First-principles data

Formula; Space group; Method; Mean atomic volume [Å^3/atom]
In4GaAs5; Imm2; revPBE0; 27.6